defect chalcopyrite In2HgTe4 by r²SCAN+rVV10 → compression modulus 29 GPa; vs observed: In2HgTe4 (defect stannite, I-42m): bulk modulus = 29.9 GPa (single crystal, 77 K, ultrasonic)
Ba2CuMoO6 (barium copper molybdenum oxide) (space group C2/m) by DFT (r2SCAN) → compression modulus 109 GPa
PdSbTe4 (space group P2/m) by r²SCAN+rVV10 → compression modulus 51 GPa
intermetallic La2Zn3InAl4 (space group P-4m2) by DFT (r2SCAN) → compression modulus 75 GPa
CaIr4In2Ge4 (calcium iridium indium germanide) (space group I-42m) by DFT (r2SCAN) → compression modulus 149 GPa
Heusler Co2MnSi (space group Fm-3m) by DFT (r2SCAN) → compression modulus 238 GPa
intermetallic La3Zn8Al3 (space group Immm) by DFT (r2SCAN) → compression modulus 73 GPa
AgLaPF (space group P4/nmm) by DFT (r2SCAN) → compression modulus 100 GPa
BaCa2 (space group Immm) by DFT (r2SCAN) → compression modulus 13 GPa
CsMn4Cl9 (cesium manganese chloride) (space group I41/a) by r²SCAN+U+rVV10 → compression modulus 23 GPa
Sr2Ca4Bi3F2 (strontium calcium bismuth fluoride) (space group I4/mmm) by r²SCAN+rVV10 → compression modulus 42 GPa
CoScO3 (space group Pnma) by r²SCAN+U → compression modulus 238 GPa